Formula, Case, Functional, Remark, Result
am-Al2O3 with a surface OH concentration of 7.2 per nm², "surface O atom (bonded to 3 Al; accepting an H bond from O; 2.9 Å below the adsorbate-free surface's top heavy atom) beside intact adsorbed octafluorocyclobutane, adsorbed at a surface density of 0.90 × 10¹⁴ per cm²", HSE06 ΔSCF on r²SCAN+rVV10 geometries, "its lab check passed, but had no case like this; one small patch, and a learned potential made the glass; the surface is metastable, as it has a lower form; a bond of the surface opens", binding energy Eb of the oxygen 1s level with respect to the vacuum level of the surface without adsorbates (calibrated to one measured line) 535.80 eV; O 1s binding energy shift relative to the substrate peak -0.20 eV
hydroxylated wurtzite ZnO(0001) surface with 5.6 OH per nm² in bridge sites, "surface O atom (bonded to H and Zn, and to Al of the adsorbate; 0.7 Å above the adsorbate-free surface's top heavy atom) beside reacted AlEt3 (split into C4H10Al (on O) and C2H5 (on Zn)), adsorbed at a surface density of 0.92 × 10¹⁴ per cm²", HSE06 ΔSCF on r²SCAN+rVV10 geometries, "its lab check passed, but had no case like this; the slab has an unscreened polarization field; the slab's own field lowers the top's lines by roughly 0.2 eV against the substrate's; other products may be lower", binding energy Eb of the oxygen 1s level with respect to the vacuum level of the surface without adsorbates (calibrated to one measured line) 535.30 eV; O 1s binding energy shift relative to the substrate peak 2.18 eV
"amino-functionalized (001) facet of monoclinic-phase HfO2, carrying 3.8 NH2 bridges and 3.8 OH bridges per nm²", "O atom (in C6O6W; bonded to C, and to Hf of the surface) of reacted W(CO)6 (turned into C6H2NO6W (with NH2 from the slab, on Hf)), adsorbed at a surface density of 0.95 × 10¹⁴ per cm²", r²SCAN ΔSCF on r²SCAN+rVV10 geometries, "its lab check passed, but had no case like this; the surface is metastable, as it has a lower form; other products may be lower", binding energy Eb of the oxygen 1s level with respect to the vacuum level of the surface without adsorbates (calibrated to one measured line) 537.57 eV; O 1s binding energy shift relative to the substrate peak 2.86 eV; ΔBE_initial(O 1s) vs. substrate peak 2.54 eV; core-hole screening contribution to the O 1s BE shift relative to the substrate signal 0.32 eV
bare bixbyite Y2O3(111), "surface O atom (bonded to 3 Y, and to Si of the adsorbate; 0.2 Å above the adsorbate-free surface's top heavy atom) beside reacted SiMe3Cl (split into C3H9Si (on O and Y) and Cl (on Y)), coverage 0.52 per nm²", PBEsol ΔSCF on r²SCAN+rVV10 geometries, "its lab check passed, but had no case like this; other products may be lower", binding energy Eb of the oxygen 1s level with respect to the vacuum level of the surface without adsorbates (calibrated to one measured line) 535.76 eV; O 1s binding energy shift relative to the substrate peak 1.71 eV
clean (111) surface of iridium, "O atom (bonded to C and Ti, and to Ir of the surface; one of 3 alike) of intact adsorbed Ti(OiPr)4, adsorbed at a surface density of 0.63 × 10¹⁴ per cm²", RPBE ΔSCF on r²SCAN+rVV10 geometries, "its lab check passed, but had no case like this", "O 1s core-level binding energy (CLBE, Fermi-level reference, aligned to one measured peak) 531.35 eV"
bare hexagonal La2O3(0001) surface, "O atom (in C5H7O2; bonded to C, and to 3 La of the surface) of reacted acetylacetone (enol) (split into C5H7O2 (on La) and H (on O)), adsorbed at a surface density of 0.83 × 10¹⁴ per cm²", HSE06 ΔSCF on r²SCAN+rVV10 geometries, "its lab check passed, but had no case like this; other products may be lower; a little less sure, as it converged slowly", binding energy Eb of the oxygen 1s level with respect to the vacuum level of the surface without adsorbates (calibrated to one measured line) 536.11 eV
"ZrO2(-111) (monoclinic, hydroxylated, bridging OH at 4.5 nm⁻²)", "surface O atom (bonded to 3 Zr, and to Al of the adsorbate; 0.9 Å below the adsorbate-free surface's top heavy atom) beside the adsorbed product of the step O-H* + AlMe2Cl → O-AlMeCl* + CH4, adsorbed at a surface density of 0.75 × 10¹⁴ per cm²", HSE06 ΔSCF on r²SCAN+rVV10 geometries, "its lab check passed, but had no case like this; the product may have lower forms", binding energy Eb of the oxygen 1s level with respect to the vacuum level of the surface without adsorbates (calibrated to one measured line) 534.94 eV; O 1s binding energy shift relative to the substrate peak 0.30 eV
"GaN(10-10), with one NH2 on each top Ga and one H on each top N", "O atom (bonded to Mo; accepting an H bond from N; one of 2 alike) of intact adsorbed MoO2Cl2, coverage 1.01 per nm²", HSE06 ΔSCF on r²SCAN+rVV10 geometries, "its lab check passed, but had no case like this; less sure, as electrons probably drifted into a level that the hole pulls down", binding energy Eb of the oxygen 1s level with respect to the vacuum level of the surface without adsorbates (calibrated to one measured line) 534.81 eV
α-cristobalite SiO2(101) with 4.9 single silanols per nm², "surface O atom (bonded to H and Si, and to Hf of the adsorbate; level with the adsorbate-free surface's top heavy atom) beside the adsorbed product of the step O-Hf(NEtMe)3* + H2S → O-Hf(NEtMe)2(SH)* + HNEtMe (earlier: Hf(NEtMe)4 binds at O-H and loses NEtMe as HNEtMe), coverage 0.61 per nm²", HSE06 ΔSCF on r²SCAN+rVV10 geometries, "its lab check passed, but had no case like this; the product may have lower forms", binding energy Eb of the oxygen 1s level with respect to the vacuum level of the surface without adsorbates (calibrated to one measured line) 538.94 eV; O 1s binding energy shift relative to the substrate peak 0.99 eV
monoclinic HfO2(010) between TiN(001) electrodes, O atom (bonded to 3 Hf at 2.02 to 2.13 Å; 2.7 Å from the defect's centre; 4.5 Å into the monoclinic HfO2(010) from the electrode's outer plane) at interstitial C (2.1 Å into the monoclinic HfO2(010) from the electrode's outer plane) in a stack, LAK ΔSCF on r²SCAN geometries, "atoms' shifts narrowly missed their lab check; one small model of the interface; the stack has a lower, rebuilt form; includes a wider rearrangement of the stack; atoms move off their sites; the oxide's binding energies are probably too high", "O 1s XPS peak position in binding energy (EF = 0, calibrated to one measured peak) 530.60 eV"
"Si(100)-(2×1), with one H on each dimer atom", "O atom (in C6H14O3V; bonded to C and V; one of 2 alike) of the adsorbed product of the step Si-H* + VO(OiPr)3 → Si-VO(OiPr)2* + iPrOH, coverage 0.85 per nm²", r²SCAN ΔSCF on r²SCAN+rVV10 geometries, "its lab check passed, but had no case like this; the product may have lower forms; less sure, as electrons probably drifted into a level that the hole pulls down", binding energy Eb of the oxygen 1s level with respect to the vacuum level of the surface without adsorbates (calibrated to one measured line) 536.18 eV
"Si0.5Ge0.5(100) with Si–OH and Ge–H on every dimer, alternating sides along the dimer row", "surface O atom (bonded to Si, and to Ti of the adsorbate; level with the adsorbate-free surface's top heavy atom) beside the adsorbed product of the step O-H* + TiCl4 → O-TiCl3* + HCl, adsorbed at a surface density of 0.82 × 10¹⁴ per cm²", PBEsol ΔSCF on r²SCAN+rVV10 geometries, "its lab check passed, but had no case like this; one random arrangement of the alloy; the product may have lower forms; less sure, as electrons probably drifted into a level that the hole pulls down", binding energy Eb of the oxygen 1s level with respect to the vacuum level of the surface without adsorbates (calibrated to one measured line) 536.05 eV
bare Ru(0001), "O atom (bonded to C, and to Ru of the surface) of intact adsorbed Ru(acac)3, coverage 0.63 per nm²", RPBE ΔSCF on r²SCAN+rVV10 geometries, "its lab check passed, but had no case like this; partly dissociated, with a bond stretched by over 18%", "O 1s core-level binding energy (CLBE, Fermi-level reference, aligned to one measured peak) 530.59 eV"
bare MgO(100), "surface O atom (bonded to 4 Mg, and to Si of the adsorbate; 0.6 Å above the adsorbate-free surface's top heavy atom) beside intact adsorbed SiHCl3, coverage 0.71 per nm²", r²SCAN ΔSCF on r²SCAN+rVV10 geometries, "its lab check passed, but had no case like this; a bond of the surface opens", binding energy Eb of the oxygen 1s level with respect to the vacuum level of the surface without adsorbates (calibrated to one measured line) 535.96 eV; O 1s binding energy shift relative to the substrate peak 2.09 eV; ΔBE_initial(O 1s) vs. substrate peak 2.12 eV; core-hole screening contribution to the O 1s BE shift relative to the substrate signal -0.03 eV
sandwich of non-crystalline Al2O3 between molybdenum (110) slabs enriched in oxygen by 6.2 atoms per nm², "O atom (bonded to 1 Al at 1.78 Å, 2 Mo at 2.02 to 2.15 Å and 1 La at 2.35 Å; bonded to the added La; 1.4 Å outside the electrode's outer plane) at La on Mo's site (0.6 Å outside the electrode's outer plane) in a stack", r²SCAN ΔSCF, "atoms' shifts narrowly missed their lab check; one small model of the interface; the stack has a lower, rebuilt form; the oxide's binding energies are probably too high", "O 1s XPS peak position in binding energy (EF = 0, calibrated to one measured peak) 530.76 eV"
clean (110) surface of tantalum, "O atom (bonded to 3 Ta of the surface; one of 3 alike) of reacted RuO4 (split into ORu (on Ta) and 3 × O (on Ta)), adsorbed at a surface density of 0.81 × 10¹⁴ per cm²", PBEsol ΔSCF on r²SCAN+rVV10 geometries, "its lab check passed, but had no case like this; other products may be lower", "O 1s core-level binding energy (CLBE, Fermi-level reference, aligned to one measured peak) 530.76 eV"
bare r-TiO2(110) (rutile phase), "surface O atom (bonded to H and 2 Ti; donating an H bond to N; level with the adsorbate-free surface's top heavy atom) beside the adsorbed product of the step N2H4 → NHNH2* + H* (N2H4 dissociates at a bond to H), adsorbed at a surface density of 0.87 × 10¹⁴ per cm²", PBEsol ΔSCF on r²SCAN+rVV10 geometries, the product may have lower forms, binding energy Eb of the oxygen 1s level with respect to the vacuum level of the surface without adsorbates (calibrated to one measured line) 537.05 eV; O 1s binding energy shift relative to the substrate peak 0.94 eV
sandwich of non-crystalline SiO2 between ruthenium (0001) slabs enriched in oxygen by 1.1 atoms per nm², O atom (bonded to 1 Si at 1.60 Å and 1 Ti at 1.85 Å with an angle of 140°; bonded to the added Ti; 3.4 Å into the amorphous SiO2 from the electrode's outer plane) at Ti on Si's site (2.6 Å into the amorphous SiO2 from the electrode's outer plane) in a stack, LAK ΔSCF on r²SCAN geometries, atoms' shifts narrowly missed their lab check; one small model of the interface; the oxide's binding energies are probably too high, "O 1s XPS peak position in binding energy (EF = 0, calibrated to one measured peak) 530.88 eV"
β-Si3N4(0001) termination carrying 6.0 NH2 + 6.0 NH per nm², "O atom (in a molecule with no bond to the surface; bonded to H and C; accepting an H bond from N, donating an H bond to N) of intact adsorbed EtCOOH, adsorbed at a surface density of 0.67 × 10¹⁴ per cm²", HSE06 ΔSCF on r²SCAN+rVV10 geometries, "its lab check passed, but had no case like this", binding energy Eb of the oxygen 1s level with respect to the vacuum level of the surface without adsorbates (calibrated to one measured line) 536.68 eV
amorphous Al2O3 capacitor with TiN(001) electrodes, O atom (bonded to 3 Al at 1.73 to 1.82 Å; 2.7 Å from the defect's centre; 3.8 Å into the amorphous Al2O3 from the electrode's outer plane) at interstitial O (1.9 Å into the amorphous Al2O3 from the electrode's outer plane) in a stack, LAK ΔSCF on r²SCAN geometries, "atoms' shifts narrowly missed their lab check; one small model of the interface; the stack has a lower, rebuilt form; includes a wider rearrangement of the stack; the oxide's binding energies are probably too high", "O 1s XPS peak position in binding energy (EF = 0, calibrated to one measured peak) 532.68 eV"
clean (111) surface of platinum, "O atom (in C4H10AlO; bonded to C and Al, and to Pt of the surface) of the adsorbed product of the step AlMe2(OiPr) → AlMe(OiPr)* + Me*, adsorbed at a surface density of 0.94 × 10¹⁴ per cm²", PBEsol ΔSCF on r²SCAN+rVV10 geometries, "its lab check passed, but had no case like this; the program warned about the relaxation's electronic state; the product may have lower forms", "O 1s core-level binding energy (CLBE, Fermi-level reference, aligned to one measured peak) 530.69 eV"
Mo(110) surface with a 1/2 ML (2×1) oxygen overlayer in threefold sites, "surface O atom (bonded to 3 Mo, and to Si of the adsorbate; 0.2 Å above the adsorbate-free surface's top heavy atom) beside reacted SiH2(NHtBu)2 (split into C8H21N2Si (on O) and H (on Mo)), adsorbed at a surface density of 0.55 × 10¹⁴ per cm²", r²SCAN ΔSCF on r²SCAN+rVV10 geometries, "its lab check passed, but had no case like this; other products may be lower", "O 1s core-level binding energy (CLBE, Fermi-level reference, aligned to one measured peak) 531.71 eV"
Ti3AlC(001)/m-HfO2(001)/Ti3AlC(001) stack, added O atom (bonded to 1 Al at 1.86 Å and 2 Hf at 2.02 to 2.20 Å; 1.9 Å into the monoclinic HfO2(001) from the electrode's outer plane) at interstitial O (1.9 Å into the monoclinic HfO2(001) from the electrode's outer plane) in a stack, PBEsol ΔSCF on r²SCAN geometries, atoms' shifts narrowly missed their lab check; one small model of the interface; the stack's own moments are left out; the oxide's binding energies are probably too high, "O 1s XPS peak position in binding energy (EF = 0, calibrated to one measured peak) 530.96 eV"
clean C54 TiSi2(001) surface, "O atom (bonded to C, and to Ti of the surface) of intact adsorbed COS, adsorbed at a surface density of 0.64 × 10¹⁴ per cm²", RPBE ΔSCF on r²SCAN+rVV10 geometries, "its lab check passed, but had no case like this; the thin slab distorts; the surface is metastable, as it has a lower form; partly dissociated, with a bond stretched by over 18%", "O 1s core-level binding energy (CLBE, Fermi-level reference, aligned to one measured peak) 530.84 eV"
clean (111) surface of copper, "O atom (bonded to H and O, and to Cu of the surface) of intact adsorbed HO2, adsorbed at a surface density of 1.14 × 10¹⁴ per cm²", r²SCAN ΔSCF on r²SCAN+rVV10 geometries, "at best metastable, as a reacted form is lower", "O 1s core-level binding energy (CLBE, Fermi-level reference, aligned to one measured peak) 531.93 eV"